Simulation summary

[GFN1-xTB (tight binding)] B3P2As (I-4m2), +1% uniaxial strain along [100]: cell volume per atom = 12 A^3/atom